r2SCAN predicts that a tantalum substitutional on silicon (TaSi) in 3C-SiC has a Bader charge of the Ta atom (defect charge +1) of 2.15 e.
r2SCAN gives an interstitial tantalum atom (Ta_i) in anatase TiO2 (I41/amd) a Bader charge of the Ta atom (defect charge +5) of 2.91 e and a Bader charge of the Ta atom (defect charge +3) of 2.49 e.